## Na1 S1 Sc1 Te1 in R3m
PBE results
formation enthalpy: -1.45 eV per atom